H-terminated Si(111) surface, one H atop each top Si atom, after Br substitution of 2.6 H nm⁻², reaction H(surface) + HBr(g) → Br(surface) + H2(g), 1.15 nm² cell | rev-vdW-DF2//r²SCAN+rVV10 (remark: r2SCAN+rVV10 missed its lab check on metals) | mean reaction energy between zero coverage and this coverage -0.96 eV | coverage-averaged reaction energy, 0.9 nm⁻² → this coverage -0.95 eV
rearranged bare monoclinic HfO₂(001) after replacement of 11.4 O/nm² with 2 F each, reaction O(surface) + 2 HF(g) → 2 F(surface) + H2O(g), 1.05 nm² cell | rev-vdW-DF2//r²SCAN+rVV10 (remark: not checked against measurements; a rebuilt layer, which a real surface needn't reach) | mean reaction energy between zero coverage and this coverage -1.71 eV | coverage-averaged reaction energy, 8.5 nm⁻² → this coverage -1.24 eV
rearranged form of amorphous SiO2 with F, after replacing 1.4 O per nm² by 2 F each, reaction O(surface) + F2(g) → 2 F(surface) + 1/2 O2(g), 1.45 nm² cell | RPBE//r²SCAN+rVV10 (remark: not checked against measurements; one patch of a glass that a learned potential made) | mean reaction energy between zero coverage and this coverage -4.16 eV
MgO(111) pre-hydroxylated to 13.1 bridging OH per nm², with 6.6 HF per nm² subsequently adsorbed, reaction HF(g) → HF(surface, split or whole), 0.92 nm² cell | r²SCAN+rVV10 (remark: not checked against measurements; a rebuilt layer, which a real surface needn't reach) | mean reaction energy between zero coverage and this coverage -1.49 eV | coverage-averaged reaction energy, 4.4 nm⁻² → this coverage -1.36 eV
initially unpassivated copper (110) surface with fluorine adsorbed to an areal density of 11.2 atoms/nm², reaction F(g) → F(surface), 0.72 nm² cell | rev-vdW-DF2//r²SCAN+rVV10 (remark: r2SCAN+rVV10 missed its lab check; a rebuilt layer, which a real surface needn't reach) | mean reaction energy between zero coverage and this coverage -3.98 eV
hydroxylated β-Ga₂O₃(010) slab with initial terminal and bridging OH densities of 5.8 and 5.8 nm⁻², respectively, and Cl in place of 0.7 OH per nm², reaction OH(surface) + HCl(g) → Cl(surface) + H2O(g), 1.37 nm² cell | HSE06//r²SCAN+rVV10 (remark: not checked against measurements) | mean reaction energy between zero coverage and this coverage -0.60 eV
initially unpassivated aluminum (110) surface with iodine adsorbed to an areal density of 4.4 atoms/nm², reaction I(g) → I(surface), 0.90 nm² cell | r²SCAN+rVV10 (remark: this method missed its lab check) | mean reaction energy between zero coverage and this coverage -2.80 eV
initially bare (10-10)-oriented AlN after a surface uptake of 4.3 × 10¹⁴ HF/cm², reaction HF(g) → HF(surface, split or whole), 0.93 nm² cell | rev-vdW-DF2//r²SCAN+rVV10 (remark: not checked against measurements) | mean reaction energy between zero coverage and this coverage -3.54 eV | coverage-averaged reaction energy, 3.2 nm⁻² → this coverage -3.67 eV